Q: What does r²SCAN with half a core hole give for an O atom (neighbours Ga at 2.02 Å (which has 5 O), In at 2.17 Å (5 O), In at 2.19 Å (6 O), Ga at 2.27 Å (4 O); 2.37 Å from the defect) at an O vacancy (charge 0; the missing O was bonded to 3 In and 1 Ga; nearest metals Ga at 1.8 Å, In at 1.8 Å, In at 2.2 Å, In at 2.5 Å and Ga at 3.3 Å) in amorphous indium-gallium oxide (1:1 In:Ga) (broadened by 1 eV, energy scale aligned to the experimental peak of ZnO) (remark: not checked against measurements; a learned potential made the glass)?
A: The cross section at the 1st of 2 maxima in the O K-edge NEXAFS spectrum is 1.00 Mb and the O K-edge XAS peak cross-section (peak 2 of 2) is 0.82 Mb.

Q: What does LAK with a full core hole on r²SCAN geometries give for an O atom (neighbours In at 2.11 Å (which has 6 O), In at 2.12 Å (5 O), In at 2.25 Å (5 O), In at 2.26 Å (6 O)) in amorphous In-Ga oxide (In:Ga = 3:1) (defect-free, quenched sample 1, 1 eV broadening, energy scale calibrated to ZnO's measured peak) (remark: not checked against measurements; a learned potential made the glass)?
A: The cross section at the 1st of 4 maxima in the O K-edge NEXAFS spectrum is 1.13 Mb, the O K-edge XAS peak cross-section (peak 2 of 4) is 0.56 Mb, the O K-edge XAS peak height (absolute cross section, 3rd of 4 peaks) is 0.59 Mb and the maximum cross-section of the 4th of 4 peaks in the O K-edge absorption spectrum is 0.36 Mb.

Task: estimate the LAK with a full core hole on r²SCAN geometries result for an O atom (of a hydroxyl; neighbours Zn at 1.99 Å (which has 4 O), In at 2.17 Å (5 O), In at 2.59 Å (6 O); H at 1.010 Å; 1.01 Å from the defect) at interstitial H (charge +1; as a hydroxyl; nearest metals Zn at 2.4 Å, In at 2.6 Å, In at 2.7 Å, Zn at 2.8 Å and Ga at 2.9 Å) in amorphous 2:2:1 indium-gallium-zinc oxide (broadened by 1 eV, energy scale aligned to the experimental peak of ZnO) (remark: not checked against measurements; a learned potential made the glass).
Answer: cross section at the 1st of 3 maxima in the O K-edge NEXAFS spectrum 0.77 Mb, O K-edge XAS peak cross-section (peak 2 of 3) 1.47 Mb and O K-edge XAS peak height (absolute cross section, 3rd of 3 peaks) 0.48 Mb

Q: What does r²SCAN with a full core hole give for an O atom (of a hydroxyl; neighbours Zn at 1.92 Å (which has 4 O), Zn at 1.99 Å (5 O); H at 0.964 Å; 0.96 Å from the defect) at interstitial H (charge +1; as a hydroxyl; nearest metals Zn at 2.4 Å, Zn at 2.5 Å, Zn at 2.7 Å, Ga at 3.1 Å and Ga at 3.1 Å) in amorphous 1:2:1 indium-gallium-zinc oxide (broadened by 1 eV, energy scale aligned to the experimental peak of ZnO) (remark: not checked against measurements; a learned potential made the glass)?
A: The cross section at the 1st of 2 maxima in the O K-edge NEXAFS spectrum is 1.23 Mb and the O K-edge XAS peak cross-section (peak 2 of 2) is 0.71 Mb.

Q: What does r²SCAN with a full core hole give for an O atom (neighbours Ga at 1.86 Å (which has 4 O), In at 2.10 Å (6 O), In at 2.11 Å (6 O)) in amorphous 4:2:3 indium-gallium-zinc oxide (defect-free quenched model 3 in its rearranged, lower-energy state, convolved with a 1 eV broadening function, energy axis calibrated on the observed ZnO peak) (remark: not checked against measurements; a learned potential made the glass)?
A: The cross section at the 1st of 3 maxima in the O K-edge NEXAFS spectrum is 0.94 Mb, the O K-edge XAS peak cross-section (peak 2 of 3) is 0.75 Mb and the O K-edge XAS peak height (absolute cross section, 3rd of 3 peaks) is 0.92 Mb.

Q: What does r²SCAN with half a core hole give for an O atom (neighbours In at 2.10 Å (which has 6 O), In at 2.11 Å (6 O), In at 2.13 Å (6 O)) in amorphous In$_2$O$_3$ (quenched, defect-free, sample ID 1, 1 eV broadening applied, energy calibrant: measured ZnO peak) (remark: not checked against measurements; a learned potential made the glass)?
A: The cross section at the 1st of 4 maxima in the O K-edge NEXAFS spectrum is 1.04 Mb, the O K-edge XAS peak cross-section (peak 2 of 4) is 0.93 Mb, the O K-edge XAS peak height (absolute cross section, 3rd of 4 peaks) is 0.72 Mb and the maximum cross-section of the 4th of 4 peaks in the O K-edge absorption spectrum is 0.79 Mb.

Q: What does r²SCAN with a full core hole give for an O atom (neighbours Zn at 1.93 Å (which has 4 O), Zn at 1.94 Å (4 O), Zn at 1.96 Å (4 O), In at 2.09 Å (5 O); 2.98 Å from the defect) at an O vacancy (charge +2; the missing O was bonded to 2 In and 2 Zn; nearest metals Zn at 2.2 Å, Zn at 2.7 Å, In at 2.9 Å, Ga at 3.1 Å and Ga at 3.1 Å) in amorphous In-Ga-Zn oxide (In:Ga:Zn = 3:1:1) (1 eV broadening, energy scale calibrated to ZnO's measured peak) (remark: not checked against measurements; a learned potential made the glass)?
A: The cross section at the 1st of 3 maxima in the O K-edge NEXAFS spectrum is 0.70 Mb, the O K-edge XAS peak cross-section (peak 2 of 3) is 1.20 Mb and the O K-edge XAS peak height (absolute cross section, 3rd of 3 peaks) is 0.54 Mb.

Q: What does LAK with a full core hole on r²SCAN geometries give for an O atom (neighbours Ga at 1.82 Å (which has 4 O), Zn at 1.98 Å (4 O), Zn at 2.04 Å (4 O), Zn at 2.13 Å (5 O)) in amorphous In-Ga-Zn oxide (In:Ga:Zn = 1:1:4) (defect-free, quenched sample 3, 1 eV broadening, energy scale calibrated to ZnO's measured peak) (remark: not checked against measurements; a learned potential made the glass)?
A: The cross section at the 1st of 2 maxima in the O K-edge NEXAFS spectrum is 1.08 Mb and the O K-edge XAS peak cross-section (peak 2 of 2) is 0.86 Mb.

Task: estimate the r²SCAN with a full core hole result for an O atom (neighbours Ga at 1.88 Å (which has 4 O), In at 2.22 Å (6 O), In at 2.28 Å (5 O), In at 2.31 Å (6 O)) in InGaZnO$_4$ (amorphous, quench rate = 3 K/ps) (quenched, defect-free, sample ID 2, 1 eV broadening applied, energy calibrant: measured ZnO peak) (remark: not checked against measurements; a learned potential made the glass).
Answer: cross section at the 1st of 2 maxima in the O K-edge NEXAFS spectrum 1.28 Mb and O K-edge XAS peak cross-section (peak 2 of 2) 1.03 Mb

Task: estimate the r²SCAN with half a core hole result for an O atom (neighbours Ga at 1.83 Å (which has 4 O), Zn at 1.99 Å (4 O), Zn at 2.08 Å (5 O), Ga at 2.21 Å (5 O)) in amorphous 1:3:6 indium-gallium-zinc oxide (quenched, defect-free, sample ID 2, 1 eV broadening applied, energy calibrant: measured ZnO peak) (remark: not checked against measurements; a learned potential made the glass).
Answer: cross section at the 1st of 3 maxima in the O K-edge NEXAFS spectrum 1.30 Mb, O K-edge XAS peak cross-section (peak 2 of 3) 0.83 Mb and O K-edge XAS peak height (absolute cross section, 3rd of 3 peaks) 0.53 Mb

Task: estimate the r²SCAN with half a core hole result for an O atom (neighbours Zn at 1.93 Å (which has 4 O), Zn at 1.95 Å (4 O), In at 2.14 Å (6 O), Ga at 2.16 Å (5 O); 3.12 Å from the defect) at an O vacancy (charge 0; the missing O was bonded to 1 Ga and 2 Zn; nearest metals Ga at 1.6 Å, Zn at 1.6 Å, Zn at 2.8 Å, Zn at 3.0 Å and Zn at 3.3 Å) in amorphous 2:1:1 indium-gallium-zinc oxide (broadened by 1 eV, energy scale aligned to the experimental peak of ZnO) (remark: not checked against measurements; a learned potential made the glass).
Answer: cross section at the 1st of 2 maxima in the O K-edge NEXAFS spectrum 0.94 Mb and O K-edge XAS peak cross-section (peak 2 of 2) 1.04 Mb

Task: estimate the r²SCAN with half a core hole result for an O atom (neighbours Ga at 1.82 Å (which has 4 O), Ga at 1.83 Å (4 O), Ga at 1.85 Å (4 O)) in amorphous Ga$_2$O$_3$ (quenched, defect-free, sample ID 3, 1 eV broadening applied, energy calibrant: measured ZnO peak) (remark: not checked against measurements; a learned potential made the glass).
Answer: cross-section at the top of the only O K-edge NEXAFS peak 1.79 Mb

Task: estimate the r²SCAN with half a core hole result for the mean spectrum of 8 random O atoms in amorphous In-Ga-Zn oxide (In:Ga:Zn = 2:1:2) (defect-free, quenched sample 4, 1 eV broadening, energy scale calibrated to ZnO's measured peak) (remark: not checked against measurements; a learned potential made the glass).
Answer: cross section at the 1st of 2 maxima in the O K-edge NEXAFS spectrum 1.02 Mb and O K-edge XAS peak cross-section (peak 2 of 2) 0.95 Mb

Task: estimate the LAK with a full core hole on r²SCAN geometries result for an O atom (neighbours Zn at 1.91 Å (which has 4 O), Zn at 1.91 Å (4 O), Zn at 1.94 Å (4 O), Zn at 2.05 Å (5 O)) in amorphous indium-zinc oxide (1:3 In:Zn) (quenched, defect-free, sample ID 4, 1 eV broadening applied, energy calibrant: measured ZnO peak) (remark: not checked against measurements; a learned potential made the glass).
Answer: cross section at the 1st of 3 maxima in the O K-edge NEXAFS spectrum 0.96 Mb, O K-edge XAS peak cross-section (peak 2 of 3) 1.01 Mb and O K-edge XAS peak height (absolute cross section, 3rd of 3 peaks) 0.45 Mb

Q: What does r²SCAN with a full core hole give for an O atom (neighbours Zn at 1.94 Å (which has 4 O), In at 2.19 Å (6 O), In at 2.22 Å (6 O), In at 2.22 Å (6 O)) in amorphous 5:1:3 indium-gallium-zinc oxide (quenched, defect-free, sample ID 3, 1 eV broadening applied, energy calibrant: measured ZnO peak) (remark: not checked against measurements; a learned potential made the glass)?
A: The cross section at the 1st of 2 maxima in the O K-edge NEXAFS spectrum is 0.79 Mb and the O K-edge XAS peak cross-section (peak 2 of 2) is 0.89 Mb.

Q: What does r²SCAN with a full core hole give for an O atom (of a hydroxyl; neighbours Zn at 1.96 Å (which has 4 O), In at 2.13 Å (5 O); H at 0.979 Å; 0.98 Å from the defect) at interstitial H (charge +1; as a hydroxyl; nearest metals Zn at 2.3 Å, In at 2.5 Å, Zn at 2.6 Å, In at 2.7 Å and Zn at 3.2 Å) in amorphous 1:1:2 indium-gallium-zinc oxide (broadened by 1 eV, energy scale aligned to the experimental peak of ZnO) (remark: not checked against measurements; a learned potential made the glass)?
A: The cross-section at the top of the only O K-edge NEXAFS peak is 1.42 Mb.

Q: What does LAK with a full core hole on r²SCAN geometries give for an O atom (neighbours Zn at 2.07 Å (which has 5 O), Zn at 2.09 Å (4 O), In at 2.12 Å (6 O), In at 2.18 Å (6 O)) in amorphous indium-zinc oxide (1:1 In:Zn) (quenched, defect-free, sample ID 4, 1 eV broadening applied, energy calibrant: measured ZnO peak) (remark: not checked against measurements; a learned potential made the glass)?
A: The cross section at the 1st of 4 maxima in the O K-edge NEXAFS spectrum is 0.99 Mb, the O K-edge XAS peak cross-section (peak 2 of 4) is 0.96 Mb, the O K-edge XAS peak height (absolute cross section, 3rd of 4 peaks) is 0.58 Mb and the maximum cross-section of the 4th of 4 peaks in the O K-edge absorption spectrum is 0.52 Mb.

Q: What does r²SCAN with half a core hole give for an O atom (neighbours Zn at 1.91 Å (which has 4 O), Zn at 1.98 Å (4 O), In at 2.10 Å (4 O); 1.74 Å from the defect) at an O vacancy (charge +2; the missing O was bonded to 2 In and 2 Zn; nearest metals In at 2.2 Å, Zn at 2.2 Å, Zn at 2.2 Å, In at 2.3 Å and Zn at 3.6 Å) in amorphous 5:1:6 indium-gallium-zinc oxide (broadened by 1 eV, energy scale aligned to the experimental peak of ZnO) (remark: not checked against measurements; a learned potential made the glass; includes a lasting rearrangement of the glass)?
A: The cross section at the 1st of 5 maxima in the O K-edge NEXAFS spectrum is 1.09 Mb, the O K-edge XAS peak cross-section (peak 2 of 5) is 0.90 Mb, the O K-edge XAS peak height (absolute cross section, 3rd of 5 peaks) is 0.61 Mb, the maximum cross-section of the 4th of 5 peaks in the O K-edge absorption spectrum is 0.57 Mb and the maximum cross-section of the 5th of 5 peaks in the O K-edge absorption spectrum is 0.57 Mb.

Task: estimate the LAK with a full core hole on r²SCAN geometries result for an O atom (neighbours Zn at 1.93 Å (which has 4 O), Zn at 1.94 Å (4 O), In at 2.01 Å (5 O), Zn at 2.16 Å (5 O)) in amorphous 4:1:1 indium-gallium-zinc oxide (quenched, defect-free, sample ID 1, 1 eV broadening applied, energy calibrant: measured ZnO peak) (remark: not checked against measurements; a learned potential made the glass).
Answer: cross section at the 1st of 4 maxima in the O K-edge NEXAFS spectrum 0.96 Mb, O K-edge XAS peak cross-section (peak 2 of 4) 0.73 Mb, O K-edge XAS peak height (absolute cross section, 3rd of 4 peaks) 0.68 Mb and maximum cross-section of the 4th of 4 peaks in the O K-edge absorption spectrum 0.48 Mb

Q: What does LAK with a full core hole on r²SCAN geometries give for an O atom (neighbours Zn at 1.99 Å (which has 4 O), Zn at 2.07 Å (5 O), In at 2.13 Å (4 O), In at 2.16 Å (4 O); 2.43 Å from the defect) at an O vacancy (charge 0; the missing O was bonded to 4 In; nearest metals In at 2.0 Å, In at 2.0 Å, In at 2.5 Å, In at 3.0 Å and Zn at 3.4 Å) in amorphous 10:1:1 indium-gallium-zinc oxide (broadened by 1 eV, energy scale aligned to the experimental peak of ZnO) (remark: not checked against measurements; a learned potential made the glass; it may ionize in a larger cell)?
A: The cross section at the 1st of 3 maxima in the O K-edge NEXAFS spectrum is 0.91 Mb, the O K-edge XAS peak cross-section (peak 2 of 3) is 0.88 Mb and the O K-edge XAS peak height (absolute cross section, 3rd of 3 peaks) is 0.52 Mb.

Task: estimate the r²SCAN with a full core hole result for an O atom (of a hydroxyl; neighbours Zn at 1.94 Å (which has 4 O), In at 2.13 Å (6 O), In at 2.31 Å (5 O); H at 1.046 Å; 1.05 Å from the defect) at interstitial H (charge +1; as a hydroxyl; nearest metals Zn at 2.3 Å, Zn at 2.4 Å, In at 2.6 Å, In at 2.6 Å and In at 2.8 Å) in amorphous 3:1:2 indium-gallium-zinc oxide (broadened by 1 eV, energy scale aligned to the experimental peak of ZnO) (remark: not checked against measurements; a learned potential made the glass).
Answer: cross section at the 1st of 2 maxima in the O K-edge NEXAFS spectrum 0.75 Mb and O K-edge XAS peak cross-section (peak 2 of 2) 1.72 Mb